Simulation summary

We ran PBEsol on tetragonal Sr3BaCl4I4 (space group I4mm, No. 107) (remark: doubtful: the cell is unstable against strain in DFT) and found that its stiffness matrix element C11 is 62.12 GPa, its stiffness matrix element C12 is 12.74 GPa, its stiffness matrix element C13 is 13.95 GPa, its stiffness matrix element C33 is 55.55 GPa and its stiffness matrix element C44 is 6.19 GPa.

When BePb2SSe2 (space group P-3m1) is calculated with PET-OMAD-S (machine-learned potential), the stiffness matrix element C11 is 55.04 GPa, the stiffness matrix element C12 is 75.71 GPa, the stiffness matrix element C13 is 48.23 GPa, the stiffness matrix element C33 is 119.2 GPa and the stiffness matrix element C44 is 30.87 GPa.

When rhombohedral Sc2MgSe4 (space group R-3m, No. 166) is calculated with PET-OMAD-S+D3(BJ) (machine-learned potential), the stiffness matrix element C11 is 57.56 GPa, the stiffness matrix element C12 is 33.47 GPa, the stiffness matrix element C13 is 32.02 GPa, the stiffness matrix element C33 is 47.28 GPa and the stiffness matrix element C44 is -18.77 GPa.

When CaMg2Cd2 (space group I4/mmm) is calculated with PBEsol (remark: doubtful: the cell is unstable against strain in DFT), the stiffness matrix element C11 is 24.23 GPa, the stiffness matrix element C12 is 48.74 GPa, the stiffness matrix element C13 is 37.52 GPa, the stiffness matrix element C33 is 63.40 GPa and the stiffness matrix element C44 is 19.73 GPa.

We ran SevenNet-l3i5 (machine-learned potential) on trigonal Mo2TaSiC4 (space group P3m1, No. 156) (remark: doubtful: it relaxed to a cell whose proportions differ from the given one's by over 8%) and found that its stiffness matrix element C11 is 266.3 GPa, its stiffness matrix element C12 is 156.2 GPa, its stiffness matrix element C13 is 188.8 GPa, its stiffness matrix element C33 is 304.9 GPa and its stiffness matrix element C44 is -52.89 GPa.

We ran SevenNet-0 (machine-learned potential) on HfCu5Al4 (space group P4/mmm) (remark: doubtful: it relaxed to a cell whose proportions differ from the given one's by over 8%) and found that its stiffness matrix element C11 is 113.0 GPa, its stiffness matrix element C12 is 125.0 GPa, its stiffness matrix element C13 is 118.3 GPa, its stiffness matrix element C33 is 193.9 GPa and its stiffness matrix element C44 is 42.88 GPa.

We ran AM05 on tetragonal GaYP2 (space group P-4m2, No. 115) (remark: doubtful: the cell is unstable against strain in DFT) and found that its stiffness matrix element C11 is 99.30 GPa, its stiffness matrix element C12 is 28.97 GPa, its stiffness matrix element C13 is 52.06 GPa, its stiffness matrix element C33 is 111.7 GPa and its stiffness matrix element C44 is -14.40 GPa.

When trigonal CdLiAgO2 (space group P3m1, No. 156) is calculated with MACE-MPA-0 (machine-learned potential) (remark: doubtful: the cell is unstable against strain in DFT), the stiffness matrix element C11 is 76.41 GPa, the stiffness matrix element C12 is 74.83 GPa, the stiffness matrix element C13 is 65.93 GPa, the stiffness matrix element C33 is 128.7 GPa and the stiffness matrix element C44 is -9.40 GPa.